Co(iPr-dad)2 adsorbed on Co/Si-terminated CoSi(100) precovered with 20.5 Co per nm², 1.56 nm² cell, iPr-dad: 1,4-diisopropyl-1,4-diazabutadiene by rev-vdW-DF2 => carbon–hydrogen bond length in the adsorbate 1.20 Å, longest cobalt-nitrogen bond length in the adsorbate 1.99 Å
amorphous GaZnO_x (Ga/Zn = 1/1), Ga atom (neighbours O at 1.82, 1.86 and 1.88 Å; H at 1.57 Å; nearest metal Zn at 3.04 Å; 1.57 Å from the defect) at interstitial H (charge -1; as H on metal; nearest metals Ga at 1.6 Å, Ga at 2.2 Å, Ga at 3.0 Å, Zn at 3.1 Å and Zn at 3.3 Å) by r²SCAN (remark: not checked against measurements; a learned potential made the glass; usually not the lowest form at this charge; without the cell's charged background, about 0.2 eV higher per unit of positive charge; with the core hole its sign may differ) => initial-state Ga 1s core-level shift (CLS) from the mean Ga binding energy in the defect-free film -0.12 eV, initial-state Ga 1s core-level binding energy shift relative to the same atom in the defect-free structure -0.30 eV